Simulation summary

Task: estimate the DD-r2SCANH result for KRb2NF6 [No. 225].
Answer: calculated band gap Eg 6.63 eV

Q: What does HSEsol give for MnCdGe [No. 129] (using the CdMnSi cell parameters)?
A: The calculated band gap Eg is 0.00 eV.

Task: estimate the DFT-PBEsol result for MgCdZn4Se6 [P3m1].
Answer: hole conductivity effective mass (directional harmonic mean) 0.365 m₀, isotropic shear modulus μ (Hill approximation) 21.68 GPa, Young's modulus (Voigt–Reuss–Hill average) 57.90 GPa, c11 88.35 GPa and c12 45.30 GPa

Q: What does DFT-r2SCAN give for Zn2Ge2PAs3 [No. 5]?
A: The calculated minimum vertical band gap is 0.826 eV.

Q: What does DFT-HSE06 give for manganese monogermanide [No. 191] (spin polarization neglected)?
A: The average volume per atom is 14.1 Å³/atom.

Q: What does OFR2 give for AlPd7 [No. 225]?
A: The average volume per atom is 14.4 Å³/atom.

Task: estimate the DFT-PBEsol result for Al4B3P7 [Imm2] (on the lattice of Al4B3As7) (remark: doubtful).
Answer: conduction-band effective mass 0.34 m₀

Q: What does DFT-r2SCAN give for Ta2PdO6 [No. 136] (using the NiTa2O6 cell parameters)?
A: The average nearest-neighbour interatomic distance is 1.969 angstrom and the mean distance between the palladium site and the 6 closest atoms is 2.136 angstrom.

Task: estimate the PET-OMat-S (machine-learned potential) result for SnNi2Co2U [No. 44] (+2.4% isotropic strain within the (100) plane).
Answer: average volume per atom 14.6 Å³/atom

Q: What does DFT-r2SCAN give for CrAg3Sc3Se8 [No. 166]?
A: The average volume per atom is 22.6 Å³/atom.

Q: What does evGW0@r2SCAN give for Zn2Sn2As3P [C2]?
A: The calculated band gap Eg is 0.97 eV.

Task: estimate the DFT (LDA) result for Sn2SeTe [No. 31].
Answer: calculated minimum vertical band gap 0.691 eV

Q: What does DFT-HSE06 give for Ga3Al3P4N2 [P3m1]?
A: The c33 is 247.4 GPa, the c44 is 52.04 GPa, the Poisson's ratio from the Hill-averaged bulk and shear moduli is 0.269, the empirical Vickers hardness estimate is 8.919 GPa, the longitudinal sound velocity vl (polycrystalline) is 7.194 km s⁻¹ and the transverse wave speed cT in a polycrystalline solid is 4.042 km s⁻¹.

Q: What does rev-vdW-DF2 give for bismuth selenoiodide [No. 11] (+1% biaxial (100) strain at constant perpendicular cell length)?
A: The conduction-band effective mass is 0.22 m₀.

Task: estimate the DFT-HSE06 result for InKCs2F4 [No. 8].
Answer: calculated minimum vertical band gap 4.290 eV

Q: What does DFT-PBEsol give for CaGa2Se2Te2 [Cccm] (+1.2% biaxial strain in the (001) plane)?
A: The average volume per atom is 28.0 Å³/atom.